Computed values

slab model of the monoclinic ZrO2 (-111) surface (P21/c, free-standing, 5 cation layers), 1 H2O(ads) per side per cell, cell area 44 Å²; one-shot HSE06 on r²SCAN+rVV10 orbitals and geometries (remark: not checked against measurements; sensitive to the arrangement of H); change in ionisation energy from the bare film (from the bulk band edge, mean of both faces) -0.67 eV
freestanding Hf0.5Zr0.5O2 membrane with (111) faces and 5 cation layers, derived from the polar oIII polymorph (Pca2_1), spontaneous polarization along c, Hf/Zr/Hf/Zr plane sequence, top and bottom surfaces each with 5 H2O added per 45 Å²; one-shot HSE06 on r²SCAN+rVV10 orbitals and geometries (remark: not checked against measurements; some molecules are loosely bound and turn easily; sensitive to the arrangement of H); change in ionisation energy from the bare film (from the bulk band edge, mean of both faces) -1.41 eV
a free-standing (101) film of 6 cation layers cut from tetragonal (P42/nmc) HfO2, indexed on a 3.6 × 3.6 × 5.2 Å cell, with 2 H2O taken up on each face per 45 Å² cell; one-shot HSE06 on r²SCAN+rVV10 orbitals and geometries (remark: not checked against measurements; sensitive to the arrangement of H); change in ionisation energy from the bare film (from the bulk band edge, mean of both faces) -0.19 eV